Task: estimate the r2SCAN result for Ag3Mg4Sn [R-3m].
Answer: lattice parameter a 4.749 angstrom, cell length c 23.75 angstrom, mass density 5.794 g/cm3, average nearest-neighbour interatomic distance 2.826 angstrom and minimum atomic pair distance r_min 2.792 angstrom